Simulation summary

Within PBEsol, rhombohedral CaCdO$_2$ (space group R$\bar{3}$m) is found to have a static dielectric constant ε$_0$ of 16.2.

rhombohedral ordered In$_{0.8}$Al$_{0.2}$P (space group R3m) was studied in PBEsol (remark: doubtful), where its static dielectric constant ε$_0$ equals 13.3.

Within PBEsol, orthorhombic FrAuSe (space group Cmcm) (remark: doubtful) is found to have a static dielectric constant ε$_0$ of 8.9.

Within SOGGA, rhombohedral ordered Sc$_{0.25}$Ga$_{0.25}$Al$_{0.5}$N (space group R3m) is found to have a static dielectric constant ε$_0$ of 10.5.

Within r2SCAN+D4, orthorhombic Li$_2$RbPSe$_2$S$_2$ (space group Fmm2) is found to have a static dielectric constant ε$_0$ of 7.3.

Within r2SCAN, Na2PbCdCl6 (space group R3) (+0.5% uniaxial strain along [1-100]) is found to have a static dielectric constant ε$_0$ of 10.0.

monoclinic K$_2$ScSbTe$_3$S (space group Pm) was studied in PBEsol, where its static dielectric constant ε$_0$ equals 21.6.

Within r2SCAN, orthorhombic Ca$_2$ThS$_4$ (space group Cmmm) (ε_[001] = -4.5%, uniaxial) is found to have a static dielectric constant ε$_0$ of 10.9.